Simulation summary

Al6Eu2SrGe6 [P-31m]
functional: GGA-PBEsol
density of states within about 0.4 eV of the Fermi level: 1.086 states/eV per atom
spin polarisation near the Fermi level: 87.31 %
largest spin moment on one atom: 6.521 μB

Zr5VC6 [C2/m], on the lattice of HfZr5C6
functional: HSE06
density of states within about 0.4 eV of the Fermi level: 0.185 states/eV per atom

TiMo2WSe8 [P3m1]
functional: PBEsol+SOC
density of states within about 0.4 eV of the Fermi level: 0.201 states/eV per atom

GaIn2Ti9N3 [P-3m1]
functional: LAK
density of states within about 0.4 eV of the Fermi level: 1.060 states/eV per atom

CrIn2TeO8 [Cmmm]
functional: GGA-PBEsol
density of states within about 0.4 eV of the Fermi level: 0.202 states/eV per atom
spin polarisation near the Fermi level: 84.62 %
largest spin moment on one atom: 1.969 μB

TaNbO4 [Pmn21], at 10 GPa
functional: r²SCAN
density of states within about 0.4 eV of the Fermi level: 0.388 states/eV per atom

orthorhombic Cr2B, +1.2% biaxial strain in the (001) plane
functional: HSE06
density of states within about 0.4 eV of the Fermi level: 0.475 states/eV per atom
energy relative to the unstrained cell: 5.787 meV/atom
mean in-plane stress, positive in tension: 8.383 GPa

Al2Co7 [P-3m1], no spin
functional: r²SCAN
density of states within about 0.4 eV of the Fermi level: 2.019 states/eV per atom

Sc8Fe2InGa5 [I4/mmm]
functional: r2SCAN+rVV10
density of states within about 0.4 eV of the Fermi level: 0.398 states/eV per atom

Sn5SiGe6 [P3m1], -2% biaxial strain in the (0001) plane
functional: HSE06
density of states within about 0.4 eV of the Fermi level: 0.031 states/eV per atom

Mg2Hg5S7 [R-3m]
functional: r²SCAN
remark: doubtful
density of states within about 0.4 eV of the Fermi level: 0.309 states/eV per atom

SiSeS [P4/mbm]
functional: GGA-PBEsol
density of states within about 0.4 eV of the Fermi level: 0.248 states/eV per atom

Ni5Co2Fe5 [C2/m], +3.38% shear strain between [010] and [001]
functional: r²SCAN
density of states within about 0.4 eV of the Fermi level: 0.648 states/eV per atom
spin polarisation near the Fermi level: -59.47 %
largest spin moment on one atom: 3.043 μB
energy relative to the unstrained cell: 4.812 meV/atom
shear stress: 4.030 GPa

Bi3La4Te [P2/c], +1% biaxial strain in the (100) plane
functional: r²SCAN
density of states within about 0.4 eV of the Fermi level: 0.358 states/eV per atom
energy relative to the unstrained cell: 1.738 meV/atom
mean in-plane stress, positive in tension: 0.760 GPa

HfTi3Al8 [Cm]
functional: r²SCAN
density of states within about 0.4 eV of the Fermi level: 0.413 states/eV per atom

Ta3NaRb2Se9 [P-3m1]
functional: r²SCAN
density of states within about 0.4 eV of the Fermi level: 0.344 states/eV per atom